Simulation summary

CuMg4O5 (C2/m) by r2SCAN meta-GGA → rms displacement of Cu along the a axis at 298 K 0.062 Å, rms displacement of Cu along the b axis at 298 K 0.062 Å, Cu c-axis RMS displacement at 298 K 0.072 Å, rms displacement of Mg along the a axis at 298 K 0.066 Å, rms displacement of Mg along the b axis at 298 K 0.063 Å, Mg c-axis RMS displacement at 298 K 0.068 Å
KLiSO4 (P31c) by r2SCAN meta-GGA → maximum e33 over all directions 0.21 C m⁻², magnitude of dh 0.9 pC/N, maximum thickness-mode electromechanical coupling coefficient k_t² 1.1 %, max. thickness-shear k² 2.6 %, maximum effective transverse piezoelectric coefficient e31,f 0.18 C m⁻², maximum energy harvesting figure of merit 0.69 GPa